ordered Ga0.5Al0.5O in R-3m, No. 166, T = 600 K / r2SCAN (remark: These force constants put the top of the spectrum at 736 cm⁻¹, where frozen waves give 822, so the fit is doubtful) / median speed (heat carriers along the worst direction) 4.1 km/s / median lifetime (heat carriers along the worst direction) 17 ps
elpasolite Rb2NaErF6 / r2SCAN (remark: has imaginary modes) / most imaginary phonon frequency -29 cm-1 / highest phonon frequency 514 cm-1
BaYMgNbO6 in P1, No. 1 / r2SCAN / highest polar longitudinal frequency 760 cm-1
CuGaSiSe4 in I-4, at 300 K / r2SCAN / frequency below which heat is carried in 100 nm grains (50%) 47 cm-1 / frequency below which heat is carried in 100 nm grains (90%) 79 cm-1